Simulation summary

Rh(cyclo[CH2CH2CHCHCH2CHCHCH])(EtCp) adsorbed on Rh(111) / optB88-vdW//rev-vdW-DF2 (remark: the same calculation in rev-vdW-DF2 missed its lab check) / formation energy (against Rh(s), CH4(g) and H2(g)): 12.23 eV
MoC (space group P-6m2, no. 187), glide on (01-11) with slip vector 1/3[2-1-10] / LDA on r2SCAN geometries (remark: not checked against measurements) / unstable stacking fault energy (relaxed only along the normal): 3163 mJ/m²
otherwise chlorine-terminated Si(001) 2x1 surface, reaction GeH3CH3(g) → GeH2CH3* + H* (dissociative adsorption) at the two atoms of one dimer (bare Si and bare Si), 2.36 nm² surface cell / r2SCAN+rVV10 (remark: this method missed its lab check on barriers) / activation barrier (from the adsorbed state): 0.29 eV / transition-state energy (relative to the separated reactants): -0.54 eV / reverse barrier: 2.12 eV
bare W(110), bis(ethylbenzene)molybdenum adsorbed on a full inhibitor layer of (dimethylamino)trimethylsilane (bound by SiMe3(NMe2) → SiC5H14N* + ½ H2; 2.0 per nm²), less one molecule per cell,, 1.48 nm² cell / optB88-vdW//r2SCAN+rVV10 (remark: not checked against measurements; a structure isn't fully relaxed) / molecular adsorption energy (negative if bound): -1.95 eV
α-cristobalite SiO2(101) with 4.9 Q³ silanols/nm², N atom (in a molecule with no bond to the surface; bonded to 2 H and C; accepting an H bond from O, donating an H bond to O) of intact adsorbed (3-aminopropyl)triethoxysilane, 0.61 nm⁻² coverage / r2SCAN on r2SCAN+rVV10 geometries / Bader charge of N (ground state): -1.20 e / Bader charge of N (with the core hole, counting its charge): -1.25 e / adsorbate's gain of Bader electrons with the core hole (which overstates the charge transfer): 0.12
β-Si3N4(0001) slab with surface densities of 6.0 nm⁻² for Cl and 6.0 nm⁻² for NH, reaction Cl* + SiMe3(NMe2) → NMe2* + SiMe3Cl (SiMe3(NMe2) = (dimethylamino)trimethylsilane), 1.50 nm² supercell, gas pressure 10 Pa / transition-state theory on HSE06-D3(BJ)//r2SCAN+rVV10 (remark: r2SCAN+rVV10 missed its lab check on sticking probabilities; the saddle covers only part of the step) / log10 of the net rate per site in s⁻¹, ignoring competing reactions (150 °C): -45.6 / log10 of the net rate per site in s⁻¹, ignoring competing reactions (250 °C): -37.7 / log10 of the net rate per site in s⁻¹, ignoring competing reactions (350 °C): -32.4 / log10 of the net rate per site in s⁻¹, ignoring competing reactions (450 °C): -28.5
initially bare bixbyite In2O3(111), after replacing 5.1 O per nm² by 2 F each, 1.78 nm² cell / HSE06//r2SCAN+rVV10 (remark: a rebuilt layer, which a real surface needn't reach) / highest occupied level of the slab's upper half (relative to vacuum): -8.42 eV / lowest unoccupied level of the slab's upper half (relative to vacuum): -5.43 eV
the aqueous equilibrium [Ru(H2O)6]³⁺ + C4H5NO4²⁻ ⇌ [Ru(C4H5NO4)(H2O)3]⁺ + 3 H2O, ligand, in any protonation state: L-aspartate / PBE0-D3(BJ)/SMD//B3LYP-D4 with 12 explicit outer waters (remark: the same calculation in ωB97M-V/SMD missed its lab check; the method's mean absolute error on like measurements is 2.2 log units) / log10 of the binding constant at 25 °C: 23.5
SiClCH3 dissociation into CH3 and SiCl on the Si-terminated (011) surface of PtSi (lattice axes b < a < c) / optB88-vdW//rev-vdW-DF2 (remark: the same calculation in rev-vdW-DF2 missed its lab check) / activation barrier from the adsorbed reactant: 1.24 eV
gaseous PtOCl, name: chlorooxoplatinum / B2GP-PLYP-D3(BJ)//ωB97X-D3(BJ) (remark: a ground state's spin is unsure) / electronic energy of the quartet relative to the doublet: 0.04 eV
the gas-phase silylation Ir(acac)(CO)2 + SiH2Cl2 → Ir(SiHCl2)(CO)2 + Hacac, Hacac: acetylacetone (enol), acac: acetylacetonate / ωB97X-D3(BJ) / transition-state entropy at 298 K and 1 bar (relative to the separated reactants, singlet path, step 1 of 2): -171.3 J/(mol K) / zero-point contribution to the transition-state enthalpy (relative to the separated reactants, singlet path, step 1 of 2): 0.4 kJ/mol
clean AlN(0001) slab with Al adatoms in 2×2 periodicity, reaction H2O(g) → OH* + H* (dissociative adsorption; OH goes to the Al rest atom and H to the Al adatom) at an adatom and the nearest rest atom (bare Al and bare Al), 1.00 nm² supercell / rev-vdW-DF2//r2SCAN+rVV10 (remark: not checked against measurements) / adsorption energy before reaction (negative if bound): -1.67 eV / reaction energy (from the separated reactants to the product): -2.57 eV